First-principles data

Formula & Space group & System & Functional & Remark & Magnetic moment [μB/atom] & observed \\
\hline
MnTaSe3 & P21/m & - & HSEsol & - & 0.0 & - \\
FePt6Ni & P4/mmm & -1% biaxial strain in the (001) plane & DFT-PBEsol & - & 0.6 & - \\
cubic RbNiF3 & Pm-3m & - & DFT-PBEsol & - & 0.0 & RbNiF3 (6H hexagonal perovskite, P63/mmc): saturation moment per atom = 0.152 μB (4.2 K) \\
Fe7Ni5 & Pmm2 & - & HSE12s & - & 2.2 & - \\
CoHfMnPt & Pmmm & +1% biaxial strain parallel to (001), zero out-of-plane strain & DFT (r2SCAN) & - & 1.0 & - \\
FeInMn₆O₂ & Fm3̄m & - & LDA (VWN) & - & 2.2 & - \\
Au₄CoRu₄ & I4/mmm & (100) biaxial strain, ε = -2.4% & hybrid DFT (HSE06) & - & 0.8 & - \\
C₁₂H₂₄MnN₆O₂S₄ & P2₁/c & - & rVV10 & - & 0.1 & - \\
Ti3Au2In & P4/mmm & at 8 GPa & DFT-PBEsol & doubtful & 0.0 & - \\
UCu2P2 & P-3m1 & +1.5% biaxial strain in the (10-10) plane & hybrid DFT (HSE06) & - & 0.4 & - \\
Co₅Fe₅NiPt & Imm2 & (001) biaxial strain, ε = -1% & DFT-PBEsol & - & 1.9 & - \\
GdVO4 & I41/amd & +0.75% biaxial strain in the (100) plane & hybrid DFT (HSE06) & - & 1.2 & - \\
AsCr₂ & Fm3̄m & - & LDA+U+SOC & not the ground state & 2.2 & - \\
Cr₂Pd₃Pt₃ & Fmmm & FM state & DFT-PBEsol & - & 0.6 & - \\
BiGdO₂S & Cm & - & DFT (r2SCAN) & - & 1.4 & - \\
CoFe₄Si₂ & R3̄m & at the lattice parameters of Fe₄CoGe₂ & DFT-PBEsol & - & 1.2 & - \\